Formula, Symmetry, System, Functional, Remark, Result
cubic carbon (110), "Fd3̄m, cubic", "6.3 Å slab, dangling bonds saturated with H", PBE, -, E_surf with the bulk solid and H₂ molecules as reference states -0.815 J m⁻²
SiGe, P3m1, "As substituting for Ge (site 5 of 6), 1 in 18", PET-OMat-S (machine-learned potential), -, substitution energy 0.29 eV
LaNd3Zr4O14, R-3m, -, PBEsol, -, mass per unit volume 6.413 g/cm3; average nearest-neighbour interatomic distance 2.144 Å; lattice parameter along the a axis 7.510 Å; lattice parameter c 18.45 Å; average distance between Nd and its 8 nearest neighbours 2.495 Å; average distance between La and its 8 nearest neighbours 2.516 Å
trigonal Hf₂S₂SeTe, "P3m1, trigonal", "neutral S vacancy (site 4 of 4), 36-atom supercell, referenced to the pure elements", SevenNet-l3i5 (machine-learned potential), doubtful: it includes the strain energy of another functional's geometry, E_form 3.33 eV